* clean NiAl(110) surface, C atom (bonded to O and Ni; one of 2 alike) of intact adsorbed Ni(CO)4, coverage 1.08 per nm²: r²SCAN ΔSCF on r²SCAN+rVV10 geometries (remark: its lab check passed, but had no case like this; partly dissociated, with a bond stretched by over 18%; at best metastable, as a reacted form is lower) core-level C 1s binding energy (from the Fermi level, calibrated to one measured line) 286.48 eV
* bare monoclinic HfO2(-111), C atom (in C2H3O2; bonded to 2 O and C) of reacted acetic acid (split into C2H3O2 (on Hf) and H (on O)), coverage 0.76 per nm²: HSE06 ΔSCF on r²SCAN+rVV10 geometries (remark: its lab check passed, but had no case like this; other products may be lower; less sure, as electrons probably drifted into a level that the hole pulls down) core-level C 1s binding energy (from the vacuum level of the adsorbate-free surface, calibrated to one measured line) 294.30 eV
* hydroxylated (-111) surface of monoclinic ZrO2 with 4.5 bridging OH groups per nm², C atom (in C4H9S; bonded to 3 H and C) of reacted BuSH (split into C4H9S (on Zr) and H (on O)), coverage 0.75 per nm²: r²SCAN ΔSCF on r²SCAN+rVV10 geometries (remark: its lab check passed, but had no case like this; other products may be lower) core-level C 1s binding energy (from the vacuum level of the adsorbate-free surface, calibrated to one measured line) 289.16 eV
* adsorbate-free Al(111), C atom (bonded to 2 C and O) of intact adsorbed acetylacetone (enol), coverage 0.91 per nm²: r²SCAN ΔSCF on r²SCAN+rVV10 geometries (remark: its lab check passed, but had no case like this) core-level C 1s binding energy (from the Fermi level, calibrated to one measured line) 285.71 eV